Simulation summary

Formula	Space group	Case	Theory	Remark	Result
amorphous Ga-Zn-O with Ga:Zn = 2:1	-	Ga atom (bonded to 4 O and 1 H; to 5 O without the defect; 1.77 Å from the defect) at an O vacancy holding two H (charge 0; as two H on metals; the missing O was bonded to 2 Ga and 2 Zn; nearest metals Zn at 1.7 Å, Ga at 2.0 Å, Ga at 2.2 Å, Zn at 2.4 Å and Zn at 3.5 Å)	LAK on r²SCAN geometries	such values missed their lab check; a learned potential made the glass	⁷¹Ga quadrupole coupling C_Q (eQV_zz/h) 22.4 MHz
Al2SbAs	P-4m2	interstitial B (B_i), an ordered alloy, in the growth that favours it most, with chemical potentials relative to the elements of -0.06 eV for B	r²SCAN+rVV10 with HSE06 band edges	a lower state may be missing; not checked against measurements	E_f(q = +2, EF = E_VBM) 3.17 eV; E_f(q = +1, EF = E_VBM) 3.11 eV; E_f(q = 0, EF = E_VBM) 3.55 eV; E_f(q = -1, EF = E_VBM) 4.73 eV; defect formation enthalpy with the Fermi energy at midgap 3.55 eV
clean Mo(110) surface	-	surface Mo atom (bonded to H and 10 Mo; level with the adsorbate-free surface's top heavy atom; one of 2 alike) beside the adsorbed product of the step B2H6 → H* + B2H5* (B2H6 dissociates at its B-H bond), coverage 0.89 per nm²	r²SCAN+rVV10	the product may have lower forms	molybdenum–hydrogen bond length 2.00 Å; smallest bonded Mo–Mo distance 2.66 Å; d_max(Mo–Mo) 3.14 Å
substitutional N on an O site near the amorphous HfO2/amorphous InGaZn4O7 interface	-	6.5 Å into the amorphous InGaZn4O7 from interface 2, at a site bonded to 1 Ga + 1 In + 2 Zn	HISS	one site in one model; a metastable level in HSE06; includes a wider rearrangement of the stack; not converged with the cell's size; an unsure charge correction; the same calculation in HSE06 missed its lab check	E(+4/+3) − EV, with EV of amorphous InGaZn4O7 2.34 eV; E(+3/+2) − EV, with EV of amorphous InGaZn4O7 2.14 eV